Simulation summary

Zr3Cu2In (space group P4/mmm) | PET-MAD-S 1.6 (machine-learned potential) | polycrystalline shear modulus in the Voigt-Reuss-Hill approximation 25.28 GPa | aggregate Young's modulus Y (VRH) 69.89 GPa | c11 112.8 GPa | c12 90.48 GPa | c13 91.50 GPa | c33 117.4 GPa
Si2Ge2N4SO (space group Cm), 1/1 superlattice | PBEsol | orientationally averaged effective hole mass (harmonic average) 2.034 m₀
TiNbMoCu (space group Pmmm), 1 + 1 superlattice | PET-OMat-S (machine-learned potential) | polycrystalline shear modulus in the Voigt-Reuss-Hill approximation 57.19 GPa | aggregate Young's modulus Y (VRH) 153.3 GPa | Hill-averaged Poisson ratio 0.341 | speed of sound (longitudinal, polycrystalline) 5.452 km s⁻¹ | aggregate shear-wave velocity V_S 2.681 km s⁻¹ | elastic Debye temperature θ_D 358.2 K
HfZrGa2Sn4 (space group Cmmm), 1/1 superlattice | PBEsol (remark: doubtful: differences from other cells or methods may come from unequal k-meshes, smearings or other settings) | electronic density of states near the Fermi level (within about 0.4 eV) 0.587 states/eV per atom
silicon phosphide, ultrathin sheet, 2L, parallel, top-layer P over bottom-layer Si | LDA | conduction band minimum below the vacuum level 4.82 eV
MnCrB2 (space group I-4m2), 1/1 superlattice | r²SCAN | net magnetic moment μ 0.49 Bohr magnetons per atom
Ni2MnFe (space group Pmma), 2/2 superlattice | PBEsol (remark: not the ground state) | electronic density of states near the Fermi level (within about 0.4 eV) 1.163 states/eV per atom | spin polarization around the Fermi energy 14.30 % | polycrystalline shear modulus in the Voigt-Reuss-Hill approximation 116.4 GPa | aggregate Young's modulus Y (VRH) 296.5 GPa | maximum local spin moment 2.451 Bohr magnetons | Hill-averaged Poisson ratio 0.273
MgCdTe2 (space group Pmmn), 4/4 superlattice | r²SCAN | average distance between Mg and its 6 nearest neighbours 2.987 Å
Ir2Co3Ni3 (space group Pmn21), 2 + 2 superlattice | HSE12s | electronic density of states near the Fermi level (within about 0.4 eV) 0.269 states/eV per atom | spin polarization around the Fermi energy 7.23 % | maximum local spin moment 2.391 Bohr magnetons
RuWO4 (space group Cmmm), 1 + 1 superlattice | PBEsol+DMFT | calculated VBM–CBM gap 0.00 eV
CaTlSCl, ultrathin sheet, two monolayers stacked with a 180° twist, thallium above sulfur | HSE12s (remark: doubtful) | conduction band minimum below the vacuum level 6.21 eV
Pd3Pt3Cu4 (space group P2/m), 1/1 superlattice | rMS-RPBEl (remark: doubtful: it includes the strain energy of another functional's geometry) | formation enthalpy -0.06 eV/atom
TiNb2Cd (space group P4_2/mmc) | r2SCAN+D3(BJ)-ATM | formation enthalpy 0.11 eV/atom
Pt2Mo-type MoNi2 | r2SCAN+rVV10 | volume per atom 11.9 Å^3/atom
HfSnTe4 (space group P3m1), 2/2 superlattice | HSE06 (remark: doubtful: it includes the strain energy of another functional's geometry) | formation enthalpy -0.53 eV/atom
Ni6SnSb (space group Fm-3m), 1/1 superlattice | PBEsol | formation enthalpy -0.22 eV/atom
TiW (space group Pm-3m) | r2SCAN+SOC | optical reflectivity at a wavelength of 589 nm 44.06 % | refractive index at 589 nm 2.532 | imaginary part of the refractive index at 589 nm 2.373 | refractive index at 193 nm 0.963 | imaginary part of the refractive index at 193 nm 2.828
Ti6SnPb (space group F4_132), 2/2 superlattice | r²SCAN | density 7.017 g cm⁻³ | average distance from each atom to its closest neighbor 2.707 Å | a-axis length 10.51 Å | average distance between Sn and its 12 nearest neighbours 2.884 Å | average distance between Pb and its 12 nearest neighbours 2.992 Å
La2SeSF2 (space group P2_1/m), 2/2 superlattice | HSE06 | average distance between S and its 13 nearest neighbours 3.236 Å | average distance between Se and its 13 nearest neighbours 3.272 Å
MnCo2Ga4 (space group P4/mmm) | MVS | calculated VBM–CBM gap 0.00 eV
Sc2AlGaN4 (space group Pm), 1/1 superlattice | AM05 (remark: doubtful: it includes the strain energy of another functional's geometry) | formation enthalpy -1.43 eV/atom
MoWCo8Pt2 (space group P-4m2), 1/1 superlattice | PET-OMat-S (machine-learned potential) | polycrystalline shear modulus in the Voigt-Reuss-Hill approximation 89.81 GPa | aggregate Young's modulus Y (VRH) 229.1 GPa | Hill-averaged Poisson ratio 0.276 | speed of sound (longitudinal, polycrystalline) 4.718 km s⁻¹ | aggregate shear-wave velocity V_S 2.625 km s⁻¹ | elastic Debye temperature θ_D 378.9 K
Mn6CoNi (space group P-6m2), 2/2 superlattice | PBEsol+DMFT | max. long-lived d moment (PM state) 0.699 Bohr magnetons | maximum short-time (τ = 0) d-shell moment 2.163 Bohr magnetons | quasi-particle mass in units of the bare band mass 1.624
LiBS2 (space group I-42d) | PBEsol | aggregate shear-wave velocity V_S 3.993 km s⁻¹ | elastic Debye temperature θ_D 543.8 K
Cu3Au-type SnNi3 | r2SCAN+rVV10 | electronic density of states near the Fermi level (within about 0.4 eV) 0.768 states/eV per atom
ScZr3P2 (space group I4mm) | PBEsol | formation enthalpy -1.13 eV/atom
CoNiCuSn (space group Amm2), 1 + 1 superlattice | r²SCAN | electronic density of states near the Fermi level (within about 0.4 eV) 0.640 states/eV per atom | spin polarization around the Fermi energy -40.46 % | maximum local spin moment 1.452 Bohr magnetons
Ba4CuAuAs2 (space group P4/nmm), 2/2 superlattice | SevenNet-0 (machine-learned potential) | volume per atom 32.4 Å^3/atom
SrMgO4 (space group C2) | RPA@r2SCAN | formation enthalpy -1.90 eV/atom
CuInBr4 (space group I-4) | r²SCAN | formation enthalpy -0.90 eV/atom
CsScCdS3 (space group Cmcm) | r²SCAN | density 3.958 g cm⁻³ | average distance from each atom to its closest neighbor 2.679 Å | a-axis length 3.975 Å | b-axis lattice constant 15.62 Å | c 10.44 Å | average distance between Sc and its 6 nearest neighbours 2.688 Å
SnMgSeTe (space group P6_3mc) | PBEsol | formation enthalpy -0.60 eV/atom